First-principles data

| Formula | Case | Method | Remark | Change in work function on coating [eV] |
|---|---|---|---|---|
| clean copper (111) surface | ordered monolayer of the carboxylic acid C19H38O2 (R-COOH → RCOO* + ½ H2, R = octadecyl), molecular coverage 5.21 nm⁻², 2 per periodic cell | r²SCAN+rVV10 on rev-vdW-DF2 geometries | this kind of calculation missed its lab check; such changes were mostly too negative | -1.08 |